Simulation summary

Formula; Symmetry; System; Method; Result
IGZO (ZnInGaO4); #160; Nb atom occupying a Ga lattice site (Nb(Ga)), ordered model, charge +2; r2SCAN; "distance from Nb to O (the 3 nearest O) 1.89 Å; stretching force constant between Nb and O (the 3 nearest O) 18.2 eV/Å²; distance from Nb to O (the 4th to 5th nearest O) 1.98 Å; stretching force constant between Nb and O (the 4th to 5th nearest O) 8.4 eV/Å²"
rutile SnO2; P42/mnm; Nb on Sn's site, charge +1; HSE06; "distance from Nb to O (the 4 nearest O) 1.98 Å; stretching force constant between Nb and O (the 4 nearest O) 6.0 eV/Å²; distance from Nb to O (the 5th to 6th nearest O) 2.00 Å; stretching force constant between Nb and O (the 5th to 6th nearest O) 4.4 eV/Å²"